DFT results

With r2SCAN meta-GGA, we obtain for a defect pair of an interstitial oxygen atom and platinum at a substitutional site in Si (charge +1, Cs symmetry, local vibrational mode: the highest of 2, an asymmetric Si-O-Si stretch) a harmonic vibrational frequency of 1122 1/cm, a harmonic wavenumber for a supercell of 64 lattice sites with single-k-point sampling of 1124 1/cm and a harmonic LVM frequency with the defect's ¹⁶O replaced by ¹⁸O of 1070 1/cm.